RPBE//rev-vdW-DF2 gives the decomposition of surface-bound CH2CH2I to surface-bound CH2CHI and hydrogen adatom on Ir(111) an activation energy (E_a) relative to the adsorbed reactant state of 1.35 eV.

PBEsol on r²SCAN geometries gives vacancy-mediated migration of copper in niobium in Im-3m (occupying the Nb lattice site, associated with a missing Nb atom) (remark: the same calculation in r2SCAN missed its lab check on differences between solutes) an activation energy for diffusion including vacancy formation, thermal equilibrium vacancies of 3.62 eV and an activation energy of diffusion at a fixed vacancy concentration of 0.76 eV.

HSE gives an iron substitutional on silicon in β-silicon nitride (charge -2, spin 2, about Cs symmetry, nucleus: Si with 4 N at 1.66 to 1.76 Å, 3.14 Å from the atom with the most spin, mean of 2 alike) a Voronoi spin population of the atom of 0.011 electrons, a net s-electron spin within the atom's projector augmented-wave sphere of 0.002 electrons, a spin-up minus spin-down p occupation in the atom's PAW sphere of 0.004 electrons and an integrated d spin density inside the atomic PAW sphere of 0.004 electrons.

rev-vdW-DF2 predicts that the reaction SiH3F* → SiH2F* + H* on Si-terminated TaSi2(10-12) (remark: not checked against measurements) has an energy change of the surface reaction, each species adsorbed on its own of -0.25 eV.

HSE06 on r²SCAN geometries predicts that an O atom (bonded to 3 In and 1 Zn; 2.50 Å from the defect) at interstitial H (charge -1; as H on metal; nearest metals In at 1.8 Å, In at 1.9 Å, Zn at 2.9 Å, In at 3.0 Å and Zn at 3.4 Å) in amorphous In-Zn-O with In:Zn = 2:1 (remark: such values missed their lab check; a learned potential made the glass; usually not the lowest form at this charge; the sign means little, as η is near 1) has a ¹⁷O quadrupolar coupling constant C_Q of -3.10 MHz.

scalar-relativistic CCSD(T) gives a pair of neutral H and Hf atoms in vacuum (state: lowest found, energy reference: free atoms) (remark: not checked against measurements) a pair potential V(r) at r = 0.3 Å of 486.8 eV, a pair potential V(r) at r = 0.35 Å of 332.3 eV and a pair potential V(r) at r = 0.4 Å of 235.2 eV.

GGA-PBEsol gives w-Al0.75Sc0.25N with 6.25% Zr and 2.08% compensating vacancies on the cation sublattice ((0001) film, +3% epitaxial strain, one Al32Sc12Zr3N48 SQS supercell, single-domain state) (remark: the same calculation in r2SCAN+rVV10 missed its lab check; functionals disagree widely) a substrate-clamped piezoelectric constant d33,f in the out-of-plane direction of 30.41 pm/V.

rev-vdW-DF2 predicts that ScI3 adsorbed on the Al/Sc termination of Al3Sc(111) has a zero-point energy change on adsorption (ΔZPE) of 0.02 eV, a net charge of the adsorbed species by Bader analysis of -0.44 e, a ΔΦ (after minus before adsorption) at one adsorbate per 1.16 nm² of 0.25 eV and a maximum harmonic vibrational wavenumber of the adsorbate of 223 1/cm.

optB88-vdW//r²SCAN+rVV10 predicts that the reaction Si-H* + Si3H8 → Si-SiH3* + SiH3(SiH3) on H-passivated Si(100)-2×1 with each dimer atom bonded to one H (1.18 nm² supercell) (remark: r2SCAN+rVV10 missed its lab check on barriers) has an activation barrier relative to the adsorbed state of 2.28 eV and an E_TS relative to the separated reactants of 1.69 eV.

r²SCAN with half a core hole gives an O atom (neighbours Zn at 1.87 Å (which has 4 O), In at 2.06 Å (5 O), In at 2.08 Å (6 O)) in amorphous phase of In-Ga-Zn-O with 4:2:3 cation stoichiometry (non-defective cell, melt-quench realization 2, spectrum broadened by 1 eV, photon energies calibrated using the experimental ZnO peak) (remark: such values missed their lab check; a learned potential made the glass) a rising-edge energy at 0.25 Mb in the O K-edge absorption spectrum of 531.06 eV, a center of mass of the O K-edge XAS spectrum between 528 and 548 eV of 538.69 eV, an O K-edge XANES peak energy (peak 1 of 4) of 533.4 eV, an energy position of oxygen K-edge XANES peak 2 of 4 of 537.0 eV, an E_peak (O K-edge absorption, peak 3 of 4) of 538.5 eV and a X-ray absorption peak energy E_p (O K edge, 4th of 4 peaks) of 544.3 eV.

r²SCAN gives monoclinic (P21/c) ZrO2 with Y on 6.25% of the cation sites, Ga on 6.25% of the cation sites and compensating vacancies on 3.12% of the O sites (stress-free, one quasi-random Zr28Y2Ga2O62 cell) an orientationally averaged static dielectric constant, clamped cell of 19.5, a lowest principal static dielectric constant at constant strain of 16.7, an intermediate principal static dielectric constant (strain-clamped) of 20.1 and a highest principal static k value at fixed strain of 21.6.

a collision-limit estimate on CCSD(T)//PBE0-D3(BJ) with Lindemann falloff predicts that the gas-phase reaction Mo(CH2CHCH2)Cp(CO)2 → Mo(CH2CHCH2)(CO)2 + Cp (remark: not checked against measurements; a ground state's spin is unsure) has a log10 of the upper-bound first-order rate constant (s⁻¹) at 300 °C under 100 Pa of N2 of -23.9.

TASK on r²SCAN+rVV10 geometries predicts that a shorted capacitor of polar (Pca21) Hf0.5Zr0.5O2 (001) between Mo(110) electrodes (8 cation planes thick, ordered alloy, bcc Mo strained to fit the film, abrupt single-domain model, polarization counted from cubic fluorite, with 1/2 O added and 1/2 H added for each outermost cation at its top interface) (remark: not checked against measurements; such voltages were far off in lab checks, mostly with the wrong sign) has a built-in potential at zero displacement field (top minus bottom electron barrier) of 0.17 V.

r²SCAN+rVV10 predicts that a w-Al0.67Sc0.33N(0001) capacitor (Pt(111) electrodes, shorted, V = 0) (MFM stack with abrupt interfaces, single-domain FE of 16 cation layers, lower-fraction cation in ordered zigzag chains, FCC platinum strained to the FE lattice) (remark: this method missed its lab check; includes any change in the interface's bonding) has an electron barrier change ΔΦ_n upon polarization switching (away from the electrode minus toward it) of -0.33 eV, a change in electron barrier height on polarisation reversal (away from the electrode minus towards it, rescaled to a thick film) of -0.32 eV and an effective interfacial screening length of -0.013 Å.

rev-vdW-DF2//r²SCAN+rVV10 predicts that AlMe2Cl adsorbed on hydroxylated α-Al2O3(0001), with 15.3 bridging OH per nm² (associative (non-dissociative) adsorption at 0.73 nm⁻²) (remark: not checked against measurements; counts from the monomer, though the vapour can be largely dimers) has an adsorption energy (negative if bound) of -1.80 eV.

PBE0-D3(BJ) predicts that the gas-phase reaction SiH2I2 + H2O → SiHI2(OH) + H2 (remark: not checked against measurements; the barrier from the reactants' complex may be much higher) has a H_TS − ΣH(separated reactants) at 298 K, one step of 125.0 kJ/mol and a single-step activation entropy from isolated reactants at T = 298 K, p = 1 bar of -143 J/(mol K).

LAK on r²SCAN geometries gives an O atom (bonded to 1 In, 1 Ga and 2 Zn; 2.81 Å from the defect) at an O vacancy holding one H (charge +1; as H on metal; the missing O was bonded to 1 In and 2 Zn; nearest metals Zn at 1.8 Å, In at 2.0 Å, Zn at 3.0 Å, Zn at 3.1 Å and Ga at 3.1 Å) in amorphous phase of In-Ga-Zn-O with 1:1:4 cation stoichiometry (remark: such values missed their lab check; a learned potential made the glass) a ¹⁷O quadrupolar coupling constant C_Q of 2.75 MHz.

HSE06-D3(BJ)//r²SCAN+rVV10 predicts that the reaction Sn* + 4 Hhfac(g) → Sn vacancy holding 4 H + Sn(hfac)4(g) at a top Sn atom (originally bonded to 5 O) on bare rutile SnO2(110) (1.29 nm² cell) (remark: r2SCAN+rVV10 missed its lab check on which materials etch; sensitive to the slab's thickness) has a net reaction energy per atom removed of -1.33 eV.

r²SCAN+rVV10 gives the ligand transfer F* + NbCl5 → Cl* + NbFCl4, which hands Cl to a top Zn atom (originally bonded to 4 F and 1 O) on fluorinated w-ZnO(10-10) (11.9 F/nm²) (1.34 nm² surface cell) (remark: not checked against measurements; the surface is metastable, as it has a lower form) a reaction energy from the separated reactants to the separated products of -0.78 eV, a reaction energy before product desorption, relative to the separated reactants of -1.93 eV and a desorption energy of the volatile product of 1.15 eV.

r²SCAN with HSE06 band edges predicts that a boron substitutional on oxygen in baddeleyite (zirconia) (Wyckoff 4e, neighbour shell 3 × Zr + 1 × O, d_avg = 2.21 Å) has a maximum stable charge state of 5 e and a lowest stable charge state of -3 e.

PBEsol on HSE06 geometries gives an iron interstitial in m-hafnium oxide (charge +1, spin 3/2, about Ci symmetry, nucleus: Hf with 7 O at 2.04 to 2.24 Å, 3.8 Å from the atom with the most spin, mean of 2 alike) a Voronoi spin population of the atom of 0.006 electrons.

LAK on r²SCAN geometries gives an In atom (bonded to 4 O and 1 H; to 6 O without the defect; 1.94 Å from the defect) at an O vacancy holding one H (charge +1; as H on metal; the missing O was bonded to 3 In; nearest metals In at 2.0 Å, In at 2.3 Å, In at 2.4 Å, In at 3.1 Å and In at 3.6 Å) in amorphous phase of In-Ga-Zn-O with 10:1:1 cation stoichiometry (remark: such values missed their lab check, which had only other elements; a learned potential made the glass) a ¹¹⁵In quadrupolar coupling constant C_Q of -217 MHz.

rev-vdW-DF2 gives a vertical heterostructure of bottom WSe2 (AbA), middle MoSe2 (BcB) and top WSe2 (AbA) monolayers (registry given bottom first, anions in caps, strained to a shared lattice constant a) (remark: not checked against measurements) a valence-band maximum (VBM) vs. vacuum above the slab of -5.160 eV and an energy of the conduction band bottom with the top-side vacuum level set to zero of -4.055 eV.

r²SCAN predicts that N at the Σ3 (111)[1-10] STGB in bcc Mo (interstitial solute, areal density 1.45 nm⁻²) has a shortest nitrogen-molybdenum distance of 2.11 Å, a QTAIM (Bader) atomic charge of the N solute of -1.50 e and a dilation normal to the GB plane relative to the clean GB of 0.07 Å.